Computed values

- BaGaGeH (P3m1): DFT (r2SCAN) static dielectric constant 21.3